When the (010) surface of MgCdZn2Se4 (space group Cm) (10.3 Å film) is calculated with DFT (LDA), the ionization energy is 5.8 eV.
We ran DFT-r2SCAN on orthorhombic Mg$_{3}$ZrPt$_{2}$ (space group Pmc2$_{1}$) and found that its formation energy is -0.8 eV per atom.
When the (111) surface of Ti3In (space group Pm-3m) (11.9 Å film) is calculated with vdW-DF3-opt2, the density of states within about 0.2 eV of the Fermi level is 1.611 states/eV per atom.
We ran DFT-HSE06 on RbLi2InCl6 (space group R-3) and found that its calculated widest gap near the Fermi level is 5.413 eV and its calculated gap between filled and empty levels is 5.413 eV.